formula	space group	system	theory	volume [Å3/atom]
monoclinic CoI₃	#12	-	rev-vdW-DF2	30.5
trigonal In₂Al₄As₃P₃	#156	(0001) biaxial strain, ε = -0.75%	PET-OMAD-S (machine-learned potential)	23.0
hexagonal K₂Ag	#191	-	MACE-MPA-0 (machine-learned potential)	40.5
InAl4N2P3	I-4m2	-	r2SCAN+D4	16.4
monoclinic PbC₂O₄	#15	-	r2SCAN+rVV10	12.9
MnCo2Ge	Fm-3m	-1.5% biaxial strain in the (001) plane	DFT-PBEsol	11.2
GaScO3	Cmcm	-	SevenNet-0 (machine-learned potential)	10.0
tetragonal WPd₇	#139	3 GPa	EAM (force field)	15.0